{"compound": "monoclinic lanthanum orthoantimonate", "space_group": "C2/c, #15", "method": "HSE", "calculated band gap [eV]": 4.19}
{"compound": "cubic SnNb4Se8", "space_group": "F-43m, #216", "method": "GGA-PBEsol", "remark": "without LO-TO splitting", "highest phonon wavenumber at q = 0 (without LO–TO splitting) [1/cm]": 293}
{"compound": "tetragonal AlNaSe2", "space_group": "I-42d, #122", "method": "EV93", "electron band mass [m₀]": 0.27}
{"compound": "triclinic Al2In5P7", "space_group": "P1, #1", "system": "Ge(In) center (site 2 of 5), 1 in 10", "method": "r2SCAN+D3(BJ)-ATM", "calculated largest eigenvalue gap in the neighborhood of the Fermi level [eV]": 1.386, "calculated energy gap between occupied and unoccupied states [eV]": 0.000}
{"compound": "La4Bi2AsN2", "space_group": "C2/m", "method": "GGA-PBEsol", "isotropic shear modulus μ (Hill approximation) [GPa]": 19.64, "VRH Young's modulus [GPa]": 50.16, "Voigt-Reuss-Hill Poisson ratio ν_VRH": 0.277, "polycrystalline P-wave velocity [km s⁻¹]": 3.098, "polycrystalline transverse sound velocity [km s⁻¹]": 1.721, "elastic Debye temperature θ_D [K]": 183.8}
{"compound": "tetragonal Zn4Au3PdBa2", "space_group": "P-4m2, #115", "system": "Ga(Au) center (4-fold site), 1 in 12", "method": "MS1", "electronic density of states near the Fermi level (within about 0.4 eV) [states/eV per atom]": 0.463}
{"compound": "tetragonal W4VTa3", "space_group": "P4/mmm, #123", "system": "(110)-oriented surface, 9.0 Å film", "method": "PET-OMAD-S (machine-learned potential)", "surface energy per unit area [J m⁻²]": 3.06}
{"compound": "CsCl-type AlIr", "system": "Mo(Ir) center, 6.25% Mo", "method": "vdW-DF3-opt2", "electronic density of states near the Fermi level (within about 0.4 eV) [states/eV per atom]": 0.260}
{"compound": "rhombohedral sodium hexachlorozirconate(IV)", "space_group": "R-3, #148", "system": "two-dimensional (2D) nanosheet, 3 layers", "method": "DFT-LDA", "calculated band gap [eV]": 3.57}
{"compound": "monoclinic AuKS3", "space_group": "C2/c, #15", "system": "(001)-oriented surface, 6.9 Å film", "method": "AM05", "VBM depth below vacuum [eV]": 4.71}
{"compound": "trigonal Zn2LaBaSi2", "space_group": "P-3m1, #164", "system": "(11-20)-oriented surface, 6.4 Å film", "method": "GGA-PBEsol", "remark": "doubtful", "electronic density of states near the Fermi level (within about 0.2 eV) [states/eV per atom]": 0.714}
{"compound": "AgAu5Sc6", "system": "thin (010)-oriented layer, about 7 Å thick ({110} on the underlying cubic axes), with Pd for the outermost Au", "method": "HSE", "work function φ [eV]": 3.41}
{"compound": "orthorhombic TaZr2CrC4", "space_group": "Cmmm, #65", "system": "neutral V(C) center (next to 1 Cr, 1 Ta and 4 Zr), 32-atom cell, from the pure elements", "method": "HSE", "remark": "doubtful: it includes the strain energy of another functional's geometry", "formation energy [eV]": 0.64}
{"compound": "orthorhombic WTiB2", "space_group": "Amm2, #38", "system": "neutral V(W) center, 28-atom cell, from the pure elements", "method": "HSE", "remark": "doubtful: it includes the strain energy of another functional's geometry", "formation energy [eV]": 4.54}
{"compound": "hexagonal ZnAuTi4C2", "space_group": "P-6m2, #187", "system": "B(C) center, 1 in 8", "method": "r²SCAN", "electronic density of states near the Fermi level (within about 0.4 eV) [states/eV per atom]": 0.659}
{"compound": "monoclinic AgCuBaO2", "space_group": "C2/c, #15", "method": "GGA-PBEsol", "median photon energy of the optical transitions [eV]": 4.727, "BaCu2O2–BaAg2O2 mixing energy (I41/amd endmembers as reference) [meV per atom]": -8.496, "hole effective mass (harmonic mean over directions) [m₀]": 0.757}
{"compound": "hexagonal Al2ScN3", "space_group": "P-6m2, #187", "method": "DD-r2SCANH", "calculated largest eigenvalue gap in the neighborhood of the Fermi level [eV]": 4.252, "calculated energy gap between occupied and unoccupied states [eV]": 4.252}
{"compound": "orthorhombic CuIr2Mg3", "space_group": "Cmmm, #65", "method": "HSE", "remark": "doubtful: it includes the strain energy of another functional's geometry", "E_f [eV atom⁻¹]": -0.36}
{"compound": "orthorhombic RhTaP", "space_group": "Pnma, #62", "system": "Sb(P) center, 1 in 8", "method": "HSE", "energy of substitution [eV]": 2.31}
{"compound": "trigonal PtPd3Co8Ni4", "space_group": "P3m1, #156", "method": "PET-OMat-S (machine-learned potential)", "bulk elastic modulus [GPa]": 190}
{"compound": "triclinic Ga3NiCa3", "space_group": "P-1, #2", "system": "Fe(Ni) center, 1 in 4", "method": "PET-OMat-S (machine-learned potential)", "energy of substitution [eV]": 1.12}
{"compound": "InGa2Te3", "system": "sheet", "method": "DFT-LDA", "electron affinity χ [eV]": 3.87}
{"compound": "tetragonal Al3ZnY4", "space_group": "P4/mmm, #123", "system": "(110)-oriented surface, 7.5 Å film", "method": "r²SCAN", "mean nearest-neighbour (NN) spacing [angstrom]": 3.081, "separation of the film's two opposite outermost atomic planes [angstrom]": 5.223, "smallest interatomic separation [angstrom]": 2.996}
{"compound": "monoclinic GaAl5S6", "space_group": "Cm, #8", "method": "TASK", "remark": "doubtful", "electron band mass [m₀]": 1.02}